First-principles data

rev-vdW-DF2//r2SCAN+rVV10 gives the reaction O-SiMe3* + Si2Cl6 → O-Si(SiCl3)Cl2* + SiMe3Cl (inhibitor's displacement; following O-H* + SiMe3(NMe2) → O-SiMe3* + HNMe2; the grafted Si is bonded to one O of the surface; SiCl3 = trichlorosilyl) on α-cristobalite SiO2(101) terminated by 4.9 non-geminal single silanol groups per nm² (1.63 nm² cell) (remark: not checked against measurements) a reactant adsorption energy (negative if bound) of -0.55 eV, a reaction energy ΔE, separated reactants → separated products of -0.26 eV, an energy change from separated reactants to products still adsorbed on the surface of -0.71 eV and a desorption energy of the gas-phase product of 0.45 eV.
RPBE//r2SCAN+rVV10 predicts that the reaction GeH3Cl(g) → GeH3* + Cl* (dissociative adsorption; the two halves go to facing atoms of two dimer rows) at whichever two nearby dimer atoms give the lowest path (bare Si and bare Si) on clean Si(001) 2×1 (2.36 nm² cell) (remark: not checked against measurements) has a reactant adsorption energy (negative if bound) of 0.04 eV and an energy of reaction from isolated reactants to product, at the best site identified of -1.99 eV.